[r2SCAN] Mo2IrB2 [P4/mbm]: reflectance at 450 nm = 57 %, reflectance at 550 nm = 54 %, reflectance at 633 nm = 54 %, reflectance at 650 nm = 55 %
[r2SCAN] Sc6BiP2S3 [C2/m]: reflectance at 450 nm = 34 %, reflectance at 550 nm = 33 %, reflectance at 633 nm = 32 %, reflectance at 650 nm = 31 %
[r2SCAN] ScHfPTe [R3m]: reflectance at 450 nm = 37 %, reflectance at 550 nm = 37 %, reflectance at 633 nm = 43 %, reflectance at 650 nm = 44 %
[r2SCAN] ordered CaIrIn1.5Al0.5 [Cm]: reflectance at 450 nm = 46 %, reflectance at 550 nm = 50 %, reflectance at 633 nm = 51 %, reflectance at 650 nm = 52 %
[r2SCAN] Sc2Cu3Au [P4mm]: reflectance at 450 nm = 48 %, reflectance at 550 nm = 48 %, reflectance at 633 nm = 43 %, reflectance at 650 nm = 43 %
[r2SCAN+rVV10] Sr2AuTe [Cmcm]: reflectance at 450 nm = 34 %, reflectance at 550 nm = 24 %, reflectance at 633 nm = 19 %, reflectance at 650 nm = 18 %
[r2SCAN+rVV10] copper indium ditelluride [R3m]: reflectance at 450 nm = 35 %, reflectance at 550 nm = 32 %, reflectance at 633 nm = 31 %, reflectance at 650 nm = 31 %
[r2SCAN] CaYAg2 [P4/mmm]: reflectance at 450 nm = 35 %, reflectance at 550 nm = 48 %, reflectance at 633 nm = 47 %, reflectance at 650 nm = 53 %